| crystal | symmetry | system | theory | result |
|---|---|---|---|---|
| CdHgSe$_2$ | P$\bar{4}$m2 | - | r²SCAN+rVV10 | magnetic moment per atom 0.00 μB per atom |
| Bi$_4$CaO$_9$ | P2/c | (110) facet | r²SCAN+rVV10 | E$_{surf}$ 0.79 J/m² |
| Sc$_2$SbS | Pnma | - | G0W0@r²SCAN | τ$_e$ at 2 eV (G₀W₀) 2.6 fs; inelastic mean free path (IMFP) of 2 eV electrons from G₀W₀ 0.33 nm; inelastic mean free path (IMFP) of 5 eV electrons from G₀W₀ 0.5 nm; G0W0 quasiparticle lifetime of holes 2 eV below the Fermi level 10.8 fs; G0W0 hole inelastic mean free path at 2 eV 3.3 nm |
| CdSnTeO6 | P312 | - | Boltzmann equation in r²SCAN | Wigner coherence term as a fraction of the total lattice thermal conductivity at 300 K (r2SCAN, Boltzmann transport) 1.89 %; max-to-min anisotropy ratio of the phonon thermal conductivity at 300 K from r²SCAN BTE calculations 1.77; lowest principal lattice thermal conductivity at 300 K from the phonon Boltzmann equation with r2SCAN force constants 5.31 W/mK; mean relative phonon linewidth at 300 K (BTE, r2SCAN) 1.02 %; average κ$_L$ (r2SCAN, 300 K) 8 W/mK |
| YZnSn | P63/mmc | - | r²SCAN+rVV10 | ΔE$_f$ -0.63 eV atom⁻¹ |
| InYBaO$_4$ | Pca2$_1$ | - | hybrid DFT (HSE06) | ΔE$_f$ -2.59 eV atom⁻¹ |
| CuCdAlTe3 | C2221 | - | DFT (r2SCAN) | density ρ 5.44 g/cm^3; energy above the convex hull of competing phases 14 meV per atom; energy of cohesion 3.02 eV atom⁻¹ |
| GaBeCuSe$_3$ | C222$_1$ | temperature: 300 | DFT (r2SCAN) | lattice thermal conductivity along the most conductive direction at 300 K (BTE, r2SCAN) 10.69 W/mK; direction-averaged phonon thermal conductivity of the isotopically pure crystal at 300 K from the Boltzmann transport equation with r2SCAN 10.24 W/mK; relative weight of four-phonon processes in the scattering of heat-conducting phonons at 300 K (r2SCAN Boltzmann transport) 9.4 %; κ-weighted median phonon MFP (r2SCAN, BTE, 300 K) 251.9 nm; κ$_L$ along a at 300 K (BTE, r2SCAN) 10.53 W/mK; lattice thermal conductivity along the b axis at 300 K (BTE, r2SCAN) 8.99 W/mK |
| LuO$_2$H | P2$_1$/m | - | hybrid DFT (HSE06) | high-frequency dielectric constant ε$_∞$ 3.37; frequency of the softest optical mode at the Brillouin-zone center 122 1/cm; top of the phonon spectrum at Γ with the LO–TO correction applied 3886 1/cm |
| HgOHF | P2$_1$2$_1$2$_1$ | - | perturbation theory (r²SCAN) | high-frequency dielectric constant used as input to AMSET 3.5 |
| V$_3$B$_4$ | Immm | - | r²SCAN, from the Fermi surface | average plasma frequency 4.85 eV |
| AlB2-type ScB$_2$ | - | (11$\bar{2}$2) facet | DFT (r2SCAN) | E$_{surf}$ 2.72 J/m² |
| PaCaF$_6$ | P321 | - | DFT (r2SCAN) | calculated smallest direct gap 0.66 eV |
| Sc$_4$Sb$_3$Se | Cmmm | - | DFT (r2SCAN) | density ρ 5.35 g/cm^3; energy above the convex hull of competing phases 15 meV per atom; energy of cohesion 4.58 eV atom⁻¹; electronic DOS g(E$_F$) 0.29 per eV per atom |
| γ-Ca$_2$GeO$_4$ | - | - | r²SCAN0 | static dielectric constant ε$_0$ 7.3 |
| InCuSeS | Cc | temperature: 300 | hybrid DFT (HSE06) | phonon thermal conductivity in the direction of highest conductivity at 300 K from HSE06 Boltzmann transport calculations 6.75 W/mK; direction-averaged LTC in the isotopically pure limit at 300 K (phonon BTE at the HSE06 level) 6.05 W/mK; relative contribution of four-phonon processes to the scattering of heat-carrying modes at 300 K, from the Boltzmann transport equation with HSE06 17.2 %; Λ$_{50}$ at 300 K (phonon BTE, HSE06) 255.8 nm; κ$_{ph}$(300 K) along a from HSE06 Boltzmann transport calculations 5.78 W/mK; b-axis lattice thermal conductivity at 300 K (HSE06, phonon BTE) 5.59 W/mK |
| SbTe$_5$ | P2/m | - | rev-vdW-DF2 | ΔE$_f$ 0.02 eV atom⁻¹ |
| HgCu$_2$SiTeS$_3$ | Cm | - | r²SCAN+rVV10 | calculated Kane energy E$_P$ of the lowest direct interband transition 1.15 eV |
| BaGeTeO6 | P-6c2 | - | AMSET (on r²SCAN's bands) | photodiode electron mobility μ$_n$ 28.8 cm²/Vs; hole mobility in the photodiode 3.3 cm²/Vs |
| TaTiN$_2$ | P4/mmm | - | DFT (r2SCAN) | density ρ 10.56 g/cm^3; energy above the convex hull of competing phases 154 meV per atom; energy of cohesion 7.05 eV atom⁻¹; electronic DOS g(E$_F$) 0.42 per eV per atom |
| Magnéli phase W$_{18}$O$_{49}$ | - | - | DFT (r2SCAN) | calculated E$_g$ 0.00 eV |
| ScMgIn | P63/mmc | - | r²SCAN+rVV10 | density ρ 4.67 g/cm^3; energy above the convex hull of competing phases 0 meV per atom; energy of cohesion 3.28 eV atom⁻¹; electronic DOS g(E$_F$) 0.19 per eV per atom |
| Zn$_2$SiS$_4$ | I$\bar{4}$2m | - | DFT (r2SCAN) | density ρ 3.29 g/cm^3; energy above the convex hull of competing phases 5 meV per atom; energy of cohesion 3.66 eV atom⁻¹ |
| Rb3Mn2Br7 | I4/mmm | - | DFT (r2SCAN) | calculated E$_g$ 3.44 eV |